DFT results

HSE06 on r2SCAN+rVV10 geometries predicts that Hf0.5Zr0.5O2:La,Si (P21/c monoclinic), La on 6.25% and Si on 3.12% of cation sites, compensating vacancies on 1.56% of O sites (zero stress, one Zr15Hf14La2SiO63 special quasirandom structure (SQS)) (remark: not checked against measurements) has a calculated bandgap energy (counting any defect levels) of 5.52 eV.
scalar-relativistic r2SCAN predicts that an isolated pair of neutral Mn and Ge atoms (lowest electronic state found, relative to the separate atoms) (remark: not checked against measurements) has a pair potential V(r) at r = 1.2 Å of 38.82 eV, a pair potential V(r) at r = 1.3 Å of 24.42 eV, a pair potential V(r) at r = 1.4 Å of 15.16 eV, a pair potential V(r) at r = 1.5 Å of 8.988 eV, a pair potential V(r) at r = 1.6 Å of 4.857 eV and a pair potential V(r) at r = 1.8 Å of 0.352 eV.
r2SCAN + Boltzmann transport with a constant mean free path gives L12 Pt3Sn (Pm-3m) (r2SCAN structure) (remark: not checked against measurements; the lattice has imaginary phonons at 295 K in one or more functionals) a transverse orbital magnetoresistance Δρ/ρ at Bλ = 100 T nm (averaged over three axes) of 0.85 %, a transverse orbital magnetoresistance Δρ/ρ at Bλ = 1000 T nm (averaged over three axes) of 42 %, an orbital contribution to the longitudinal magnetoresistance at Bλ = 100 T nm, averaged over x, y and z of 0.088 % and an orbital contribution to the longitudinal magnetoresistance at Bλ = 1000 T nm, averaged over x, y and z of 1.4 %.
B2GP-PLYP-D3(BJ)//ωB97X-D3(BJ) predicts that ion-pair production in the gas phase (e + MoF3Cl2 → MoF3Cl⁺ + Cl⁻ + e) (remark: not checked against measurements) has a thermochemical threshold at 0 K of 8.22 eV.
HISS gives a Si dangling bond (backed by three Si, a model of the Pb1 centre) with added SH near the interface of SiO2 on Si(001) (Si side of interface 2, d = 0.7 Å) (remark: one site in one model; the site was built around H, so may be tight; a lower structure may be missing; not checked against measurements) a passivation reaction energy (negative if exothermic) exchanging atoms with orthorhombic S8 and H2 molecules (Fermi level at mid-gap of Si) of -1.52 eV and an E(products) − E(reactants) for passivation by H2S yielding 1/2 H2, with ε_F at silicon midgap of -1.03 eV.
r2SCAN+rVV10 gives layered hexagonal (held flat) Al0.83Sc0.17N with In on 8.33% of the cation sites (stress-free, one quasi-random Al36Sc8In4N48 cell) a volume per cation of 21.42 Å³ and a c/a ratio of 1.265.
r²SCAN predicts that the Σ9 (114)[1-10] symmetric tilt grain boundary in bcc W (tension normal to the boundary at 0 K, lateral lattice fixed, 34-site bicrystal, minimum width 4.5 Å, boundary spacing 13 Å, 520 eV cutoff) (remark: not checked against measurements; usually a few % past an instability) has an ideal tensile strength (maximum normal stress) of 34.2 GPa.
r²SCAN gives a Te-on-O substitution (TeO) in low quartz (silica) (total magnetization (μB): 1 for q = +3, 2 for q = +2) (remark: it has rearranged away from the named sites; a lower electronic state was found; an unsure charge correction; one charge would lose its carrier to a band; such barriers missed their lab check, and real ones can be far lower) a classical hole-capture energy barrier from the crossing of the configuration-coordinate curves, initial charge +2 of 0.68 eV.
optB88-vdW//rev-vdW-DF2 gives the reaction NiH(tmeda)Cl* → Ni(tmeda)Cl* + H* on Al/Ni-terminated NiAl(110) (tmeda: tetramethylethylenediamine) (remark: the same calculation in rev-vdW-DF2 missed its lab check; further bonds break past the saddle) an activation barrier relative to the adsorbed reactant of 0.54 eV.
PBE0-D3(BJ)//ωB97X-D3(BJ) predicts that the gas-phase dissociative electron attachment e⁻ + SiMe3(acac) → SiMe3⁻ + acac (acac: acetylacetonato) (remark: not checked against measurements) has a thermochemical threshold at 0 K of 3.30 eV.
HSE06 ΔSCF gives a Hf atom (bonded to 5 O at 1.91 to 2.17 Å; 2.3 Å into the amorphous HfO2 from the SiO2/HfO2 interface nearest the channel's upper face) in a stack of HfO2/SiO2 on Si(110) (remark: atoms' shifts narrowly missed their lab check; one small model of the interface; a final state kept from drawing electrons into an empty level; the frozen core made Hf's shifts 21% too large in test molecules) a ΔE_B(Hf 4f) referenced to the average line position inside the a-HfO2 layer of 0.19 eV.
HSE06 gives In at an interstitial site (In_i) in anatase titanium dioxide (in the lowest-energy configuration along its migration path) (remark: not checked against measurements) a min eig(P_ij), elastic dipole tensor, q = +3, E_F − E_VBM = 0 (positive for expansion) of 27.3 eV, an elastic dipole tensor, middle principal component, q = +3, E_F at VBM, positive if the defect expands the lattice of 36.9 eV and a P_1 in the +3 charge state for E_F = E_v (elastic dipole principal values ordered P_1 ≥ P_2 ≥ P_3, positive for dilatation of the crystal) of 38.0 eV.
ωB97M-V without VV10//ωB97X-D3(BJ) predicts that gaseous Rh(NH2)(OAc)2 (name: bis(acetato)(amido)rhodium) has a permanent dipole moment of 0.38 D.
non-spin-polarized r2SCAN+rVV10//rev-vdW-DF2 gives CHC(C)OH* → CHC(C)O* + H* on Cu(111) (remark: the same calculation in rev-vdW-DF2 missed its lab check; these minima needn't be the lowest) a forward E_b with the local minimum just ahead of the TS on the path as initial state of 1.792 eV and a reverse barrier from the local minimum just after the transition state of 0.963 eV.
r2SCAN+rVV10//rev-vdW-DF2 predicts that the reaction NiCp(NO)* + H* → Ni(NO)* + CpH* on Ni-terminated δ-Ni2Si(100) (axes b < a < c) (remark: this method puts whole depositions too far uphill) has a ΔE_r (each adsorbed species calculated separately) of -0.08 eV.
ωB97M-V/SMD//B3LYP-D4 predicts that the aqueous-phase reaction of F⁻ with Si(OH)F2-SiH3 (Si cluster model) that breaks the Si-Si bond (1 M etchant, 3 more waters treated explicitly, associative channel) (remark: this method missed its lab check) has a Δ‡G at 25 °C (greatest increase from the reactants or any preceding local minimum) of 71.7 kJ mol⁻¹, a log10 of the reaction rate per bond in 1/s from the Eyring equation at 25 °C with 1 M etchant of 0.2 and a log_10 of the per-bond second-order Eyring rate constant (M⁻¹ s⁻¹) at 25 °C in the dilute limit of 2.1.